Relaxed structures from a DFT study of a free-standing (001) film of 2 cation layers cut from polar orthorhombic (Pca21) Hf0.5Zr0.5O2; polar axis c, Hf and Zr in alternate planes, 1×2 cell, with 1 × (O²⁻ added on the positive face and O²⁻ taken off on the negative face) per 53 Å² cell, faces named by its polarization as cut

They can include metastable forms, forms that only their symmetry keeps from distorting, and reference structures, such as a clean host or a free molecule. Many lattices were held, and may come from another functional. Learned potentials proposed many of the starting structures, and made any amorphous part.

A film (4 Hf, 16 O and 4 Zr atoms), relaxed in r2SCAN+rVV10:
24
Lattice="5.0381 0 0 -0.0032 10.4978 0 0 0 19" pbc="T T F"
O 2.451 0.81 7.008
O 2.199 3.893 7.074
O 0.021 9.093 7.212
Zr 3.188 2.341 7.928
Hf 1.045 0.017 8.191
O 0.077 1.914 8.33
O 4.73 6.025 8.311
Hf 1.371 4.953 8.484
Zr 4.097 8.148 8.59
O 2.429 6.538 9.106
O 2.264 8.99 9.053
O 2.363 1.183 9.578
O 2.817 3.828 9.586
O 4.747 9.834 9.685
O 0.445 4.345 10.307
Hf 3.844 5.509 10.298
O 4.824 7.369 10.498
Zr 1.749 7.842 10.837
Zr 1.358 2.513 10.869
Hf 3.542 0.346 11.086
O 0.221 1.147 11.585
O 2.579 6.239 11.648
O 2.564 9.307 11.853
O 2.803 2.043 11.992

A film (4 Hf, 16 O and 4 Zr atoms), relaxed in r2SCAN+rVV10:
24
Lattice="5.0381 0 0 -0.0032 10.4978 0 0 0 19" pbc="T T F"
O 2.294 1.371 7.001
O 0.701 8.654 7.472
O 0.153 3.48 7.694
O 4.577 0.548 7.985
Hf 1.371 10.454 8.092
Zr 3.654 2.233 8.163
O 4.454 6.132 8.39
Hf 0.988 4.991 8.61
Zr 4.361 8.173 8.756
O 2.182 6.678 9.272
O 2.647 3.884 9.445
O 2.723 9.27 9.352
O 2.23 1.238 9.522
O 0.236 9.595 10.06
O 4.677 1.832 10.374
O 0.303 4.515 10.426
Hf 3.577 5.613 10.417
O 4.723 7.273 10.657
Hf 3.476 0.182 10.812
Zr 1.374 2.618 10.775
Zr 1.657 7.973 10.948
O 2.398 6.284 11.81
O 2.457 1.644 11.999
O 2.649 9.308 11.975

A film (4 Hf, 16 O and 4 Zr atoms), relaxed in r2SCAN+rVV10:
24
Lattice="5.0381 0 0 -0.0032 10.4978 0 0 0 19.3" pbc="T T F"
O 2.368 6.005 6.999
O 2.111 9.153 7.079
O 4.951 3.846 7.356
Zr 3.125 7.564 7.88
O 4.796 0.877 8.083
O 5.003 6.997 8.098
Hf 1.005 5.284 8.19
Hf 1.354 10.253 8.494
Zr 4.12 2.701 8.666
O 2.348 3.695 8.909
O 2.418 1.214 9.548
O 2.848 9 9.496
O 2.439 6.452 9.648
O 0.038 4.294 9.95
O 0.41 9.476 10.097
Zr 1.501 2.938 10.61
Hf 3.789 10.474 10.592
O 4.801 1.812 10.664
Hf 3.637 5.632 11.096
Zr 1.72 8.023 11.139
O 0.101 6.875 11.221
O 2.685 3.895 11.753
O 2.692 9.746 11.973
O 2.673 6.784 12.301

A film (4 Hf, 16 O and 4 Zr atoms), relaxed in r2SCAN+rVV10:
24
Lattice="5.0381 0 0 -0.0032 10.4978 0 0 0 19" pbc="T T F"
O 2.702 9.287 6.997
O 4.364 5.981 7.489
O 4.906 0.848 7.712
O 0.433 8.39 7.949
Zr 3.641 7.805 8.006
Hf 1.354 10.077 8.225
O 0.568 3.516 8.399
Zr 4.037 2.386 8.538
Hf 0.673 5.543 8.832
O 2.809 4.081 9.309
O 2.376 1.221 9.419
O 2.306 6.624 9.375
O 2.826 9.093 9.499
O 4.787 6.922 10.094
O 0.394 9.724 10.28
O 4.674 1.883 10.416
Zr 1.453 2.962 10.486
Hf 3.685 0.005 10.662
O 0.261 4.611 10.68
Hf 3.379 5.364 10.907
Zr 1.603 8.073 10.882
O 2.622 3.703 11.834
O 2.414 6.69 12.003
O 2.631 9.584 11.972
